Within HSE06 ΔSCF on r2SCAN+rVV10 geometries, a surface O atom (bonded to 3 Zr, and to Al of the adsorbate; 0.8 Å below the adsorbate-free surface's top heavy atom) beside intact adsorbed AlCl3 on hydroxylated monoclinic ZrO$_2$ ($\bar{1}$11) facet with 4.5 μ-OH groups per nm² (coverage 0.75 per nm²) (remark: its lab check passed, but had no case like this; a bond of the surface opens) is found to have an O 1s binding energy (referenced to the vacuum level of the adsorbate-free surface, calibrated to one measured line) of 534.85 eV and a ΔBE(O 1s) vs. the substrate peak of 0.22 eV. Within r2SCAN, a Ga atom (bonded to 4 O; 3.29 Å from the defect) at interstitial H (charge -1; as H on metal; nearest metals Zn at 1.6 Å, Zn at 2.2 Å, Zn at 2.4 Å, Zn at 2.8 Å and Ga at 2.8 Å) in amorphous gallium zinc oxide with an atomic Ga:Zn ratio of 1:1 (remark: not checked against measurements; a learned potential made the glass; usually not the lowest form at this charge; includes a lasting rearrangement of the glass; without the cell's charged background, about 0.2 eV higher per unit of positive charge; with the core hole its sign may differ) is found to have a Ga 1s binding energy shift in the initial-state approximation, relative to the Ga mean in the pristine film of -0.21 eV and a Ga 1s binding energy shift in the initial-state approximation, relative to the same atom without the defect of 0.05 eV. the reactant complex of the gas-phase oxidative addition MoHCp(CO)2 + H2O → MoH2Cp(OH)(CO)2 (singlet) was studied in PBE0-D3(BJ)//ωB97X-D3(BJ) (remark: not checked against measurements), where its ΔH(298 K) relative to separated reactants equals -80.2 kJ mol⁻¹. A pair made of substitutional Au and vanadium at an interstitial site in silicon (net spin 1 μB at charge +1 and 2 μB at charge 0) was studied in HSE06 (remark: may be a broken-symmetry spin state; other motions may carry the capture; such barriers missed their lab check, and real ones can be far lower), where its activation barrier for capture of an electron at charge +1, Marcus model equals 1.96 eV. An O atom (neighbours Ga at 1.80 Å (which has 4 O), Ga at 1.81 Å (4 O); 1.99 Å from the defect) at an O vacancy (charge 0; the missing O was bonded to 2 In and 1 Ga; nearest metals In at 1.7 Å, In at 1.7 Å, Ga at 2.6 Å, Ga at 3.1 Å and Ga at 3.3 Å) in amorphous In-Ga oxide (In:Ga = 2:1) (1 eV broadening, energy scale calibrated to ZnO's measured peak) was studied in LAK with a full core hole on r2SCAN geometries (remark: such values missed their lab check; a learned potential made the glass; it may ionize in a larger cell), where its O K-edge absorption onset at a cross section of 0.25 Mb equals 531.70 eV, its centroid energy of the O K-edge absorption spectrum between 528 and 548 eV equals 538.54 eV, its 1st peak energy in O K-XANES (of 2 peaks) equals 534.6 eV and its energy of the 2nd of 2 peaks in the O K-edge XANES equals 544.7 eV. the aqueous cleavage of the Ge-Ge bond of GeH2(GeH3)-GeH3 (a cluster model of germanium) by water (6 further explicit waters, in pure water, direct path with no adduct) was studied in ωB97M-V/C-PCM//B3LYP-D4 (remark: this method missed its lab check; no saddle was found, so a constrained structure stands in for it), where its Gibbs free energy of the first transition state (Ge-O bond formation and Ge-Ge bond cleavage) relative to the separated reactants at 25 °C equals 177.6 kJ mol⁻¹. the bilayer with HfS$_2$ below and PtSSe above, AbC BaC stacking, PtSSe layered S-Pt-Se from the bottom (sites lettered from the bottom, anions in capitals, strained to a common lattice) was studied in r2SCAN+rVV10 (remark: not checked against measurements), where its valence band edge vs. the vacuum level above the top surface (at 0.25 of the way along Γ→K) equals -5.713 eV, its wavefunction weight on layer 1 from the bottom at the valence band edge E$_v$ equals 16 %, its wavefunction weight on layer 2 from the bottom at the valence band edge E$_v$ equals 84 %, its conduction band edge at M with respect to the vacuum level above the slab equals -4.584 eV, its proportion of the conduction-band-edge state localised in layer 1 from the bottom equals 99 % and its proportion of the conduction-band-edge state localised in layer 2 from the bottom equals 1 %. Within HSE06 on r2SCAN geometries, an O atom (bonded to 1 In, 2 Ga and 1 Zn; 3.38 Å from the defect) at an O vacancy with one H 4.1 Å away (charge -1; as H on metal; the missing O was bonded to 2 Ga and 1 Zn; the metals nearest to the vacant site are In at 2.0 Å, In at 2.1 Å, In at 2.4 Å, Ga at 2.8 Å and Ga at 3.5 Å) in amorphous-phase InGaZnO$_4$ (remark: such values missed their lab check; a learned potential made the glass; it may ionize in a larger cell; metals trap two of the electrons, and in HSE06 such forms are almost never as stable as charge +1) is found to have a ¹⁷O quadrupole coupling constant (C_Q) of -2.28 MHz. Within r2SCAN, an O atom (bonded to 3 Ga at 1.88 to 2.01 Å) in amorphous gallium zinc oxide with an atomic Ga:Zn ratio of 5:1 (defect-free, quenched sample 4) (remark: such values missed their lab check; a learned potential made the glass) is found to have a ¹⁷O quadrupole coupling constant (C_Q) of 5.88 MHz and a quadrupole asymmetry parameter η of 0.36. Bi incorporated on the Zn sublattice in ordered Mg$_{0.5}$Zn$_{0.5}$O (space group Pmc2$_1$) (an ordered alloy) was studied in HSE06 + a hydrogenic model with r2SCAN's band mass (remark: spin-orbit coupling matters here, and is left out; the host's gap may be too narrow), where its trap level E$_t$ − E$_v$ (0/+) equals 3.78 eV and its trap depth E$_c$ − E$_t$ (0/+) equals 0.08 eV. Within harmonic transition-state theory on RPBE//rev-vdW-DF2, Si$_3$H$_8$(ads) → SiH$_3$SiH$_2$SiH$_2$(ads) + H(ads) on Si-terminated NbSi$_2$(10$\bar{1}$2), CH$_3$O-precovered at 7.8 nm⁻² (1.53 nm² cell) (remark: the surface itself rearranges; an adsorbed state may be short-lived; it may split as it lands; the barrier may be too high, as the path starts above the reactants' lowest state; the layer rearranges into a higher form than its reference, and a lower one may exist; the reactant is unbound in this method, so this means little) is found to have a log10(k$_1$/s⁻¹), forward step, T = 200 °C of -18.3, a log10(k$_1$/s⁻¹), forward step, T = 300 °C of -13.3 and a log10(k$_1$/s⁻¹), forward step, T = 400 °C of -9.7. A surface O atom (bonded to 2 Hf, and to Al of the adsorbate; level with the adsorbate-free surface's top heavy atom) beside intact adsorbed AlMe2(OiPr) on bare monoclinic HfO2(-111) (coverage 0.76 per nm²) was studied in r2SCAN on r2SCAN+rVV10 geometries, where its ground-state partial charge on O from Bader analysis equals -1.44 e and its final-state Bader charge of O, including the core-hole charge equals -0.85 e. Within r2SCAN, a Ga atom (neighbours O at 1.82, 1.83 and 1.84 Å; nearest metal Zn at 2.82 Å; 1.81 Å from the defect) with the most spin in its sphere at an O vacancy with one H 3.4 Å away (charge 0; as H on metal; the missing O was bonded to 1 Ga and 3 Zn; the metals nearest to the vacant site are Zn at 1.8 Å, Ga at 1.8 Å, Zn at 2.9 Å, Zn at 3.4 Å and Zn at 3.4 Å) in amorphous In-Ga-Zn-O (In:Ga:Zn = 1:1:2) (remark: a learned potential made the glass; this form is never the stable one in HSE06) is found to have a s contribution to the local spin moment in the PAW sphere of 0.049 electrons, a p-projected spin density integrated over the atomic PAW sphere of 0.080 electrons and a n$_d$↑ − n$_d$↓ in the atom's PAW sphere of 0.015 electrons. the reaction NH3* + I* → NH2* + HI* on Al-terminated Ni2Al3(10-11) was studied in r2SCAN+rVV10//rev-vdW-DF2 (remark: not checked against measurements), where its reaction energy relative to isolated adsorbed species, without coadsorbate interactions equals 1.45 eV. antipolar orthorhombic (Pbca) ZrO2 with Sc on 6.25% of the cation sites and Mo on 3.12% of the cation sites (stress-free, one quasi-random Zr29Sc2MoO64 cell) was studied in r2SCAN+rVV10, where its average volume per cation equals 33.43 Å³. A Zn atom (bonded to 3 O; to 4 O without the defect; 1.59 Å from the defect) (the lower in coupling of 2 such) at an O vacancy (charge 0; the missing O was bonded to 1 In and 2 Zn; nearest metals Zn at 1.6 Å, Zn at 1.6 Å, In at 1.8 Å, In at 3.1 Å and In at 3.6 Å) in amorphous In-Zn oxide (In:Zn = 5:1) was studied in r2SCAN (remark: such values missed their lab check; a learned potential made the glass), where its ⁶⁷Zn quadrupolar coupling constant C_Q equals -16.0 MHz and its quadrupole asymmetry parameter η equals 0.18.